1. Ta7Cr6, (10-11) film, about 8 Å thick, with Co for the outermost Cr: r²SCAN (remark: doubtful) magnetization M 0.25 μB per atom
2. ScMoC2, film, in (11-20) orientation,, roughly 8 angstroms thick, using the ordered phase's crystallographic axes, outermost scandium atoms replaced by hafnium: r²SCAN magnetization M 0.23 μB per atom
3. TiCrCo10 (space group P1): r²SCAN (remark: doubtful) magnetization M 1.34 μB per atom
4. Fe4Pd4Ni5, film, in (100) orientation,, roughly 9 angstroms thick, using the ordered phase's crystallographic axes, outermost iron atoms replaced by manganese: HSE06 magnetization M 1.49 μB per atom
5. U2PN2 (space group P-3m1), (11-20) slab, t_film = 5.6 Å: PBEsol magnetization M 0.49 μB per atom
6. Cs2RuF2I2Br2 (space group Fmmm): mBEEF magnetization M 0.22 μB per atom
7. RbCrSe2 (space group R3m): BLYP magnetization M 0.75 μB per atom
8. FeCo4 (space group I4/m), (110) slab, t_film = 13.2 Å: HSE06 magnetization M 2.22 μB per atom
9. Co2PtNi2, film, in (110) orientation,, roughly 7 angstroms thick, using the ordered phase's crystallographic axes, outermost platinum atoms replaced by palladium: r²SCAN magnetization M 1.15 μB per atom
10. CrRhAs (space group P-62m), (10-10) surface, 22.1 Å film: PBEsol (remark: not the ground state) magnetization M 1.14 μB per atom
11. FeGaGe (space group Fddd), (010) surface, 8.5 Å film: PBEsol magnetization M 0.44 μB per atom
12. Mn2FePtNi6Pd2 (space group P1): HSE06 magnetization M 1.43 μB per atom
13. Fe4Pd5 (space group I4/mmm), (110) slab, t_film = 11.3 Å: HSE06 (remark: doubtful: the cells may be in different spin or electronic states, so their differences needn't come from the stated change) magnetization M 1.66 μB per atom
14. Fe2P2O7, film, in (010) orientation,, ~12 Å thick, outermost Fe replaced by Co: HSE06 magnetization M 0.67 μB per atom
15. EuAuAs (space group P63/mmc), (11-20) slab, t_film = 8.8 Å: HSE06 magnetization M 2.33 μB per atom
16. CrIr3 (space group Pm-3m), (111) slab, t_film = 4.4 Å: BLYP magnetization M 0.31 μB per atom